Task: estimate the a mean-field microkinetic model on rev-vdW-DF2 (worse than guessing on published processes) result for thermal ALD of NiSi on Ni/Si-terminated NiSi(111) using Ni(PF3)4 and then Si3H8 (doses: 10 Pa for 2 s then 100 Pa for 10 s, with 5 s purges) (remark: this model missed its lab check; no growth of NiSi; that may be false, as this functional puts deposition too far uphill).
Answer: net Ni growth per cycle (400 °C) 0.00 atoms/nm² and net Si growth per cycle (400 °C) 0.00 atoms/nm²

Q: What does a mean-field microkinetic model on r²SCAN+rVV10//rev-vdW-DF2 (worse than guessing on published processes) give for NiSi2 deposition by thermal ALD on (111)-oriented, silicon-terminated NiSi2 exposed to bis(cyclopentadienyl)nickel(II) and then SiH2Cl2 in each cycle (doses: 10 Pa for 2 s then 100 Pa for 10 s, with 5 s purges) (remark: this model missed its lab check; growth from the precursor alone may be false; the model has no sink for the precursor's carbon, so any that stays limits growth; some by-products' volatility is assumed; saturation is unsure, as dense layers rebuild the surface; no growth of NiSi2; that may be false, as this functional puts deposition too far uphill; not yet steady)?
A: The net Ni growth per cycle (100 °C) is 0.013 atoms/nm² and the net Si growth per cycle (100 °C) is 0.010 atoms/nm².